Computed values

AuCuPdSc [I-4m2, no. 119]
functional: r2SCAN meta-GGA
remark: metallic, and in good metals electrons carry most of the heat
bulk modulus divided by modulus of rigidity: 2.70
longitudinal acoustic velocity: 4.47 km s⁻¹
transverse wave speed c_T: 2.23 km s⁻¹
mean acoustic wave velocity: 2.50 km s⁻¹
Debye temperature: 297 K
κ_min: 0.79 W/mK